Calculated properties

At the PET-MAD-S 1.6 (machine-learned potential) level, neutral antisite C on the N sublattice (site 2 of 2) in Zr8Ge2C3N3 [P-3m1, no. 164] (vs. pure elements, 48 atoms/cell) shows a ΔE_f of 1.2 eV.

At the r2SCAN+rVV10 level, Ni2As(111) surface [Fm-3m, no. 225] (9.3 Å thin film) shows a density of states within about 0.2 eV of the Fermi energy of 0.763 states/eV per atom.

At the rev-vdW-DF2 level, a neutral Mg monovacancy in AgPdZrMg [F-43m, no. 216] (supercell of 32 atoms) shows a density of states within about 0.4 eV of the Fermi energy of 0.708 states/eV per atom.

At the BEEF-vdW level, Fe2NiSe4(110) surface [C2/m, no. 12] (9.9 Å thin film) (remark: doubtful: it includes the strain energy of another functional's geometry) shows a surface energy per unit area of 0.4 J/m^2.